Calculated properties

According to HSE06-D3(BJ)//r2SCAN+rVV10, the reaction O-[C3H9Si]* + MoF6 → O-MoF5* + [C3H9Si]F at a full inhibitor layer of (dimethylamino)trimethylsilane (bound by SiMe3(NMe2) + H* → SiC3H9* + C2H7N; 2.8 per nm²) on OH-terminated amorphous SiO2 (4.1 OH nm⁻²) (surface cell area 1.45 nm²) (remark: not checked against measurements; one patch of a glass that a learned potential made; the slab has a lower form) has a transition-state level, with the zero of energy at the separated reactants of 1.63 eV, a barrier height measured from the adsorbed state of 2.01 eV, a ΔE, separated reactants → adsorbed products of -0.49 eV and an overall reaction energy, separated reactants to separated products of -0.16 eV.
According to r2SCAN-D4//ωB97X-D3(BJ), the gas-phase DI channel e⁻ + ZrCl2 → 2e⁻ + ZrCl⁺ + Cl (remark: not checked against measurements) has a thermodynamic threshold (T = 0 K) of 11.95 eV.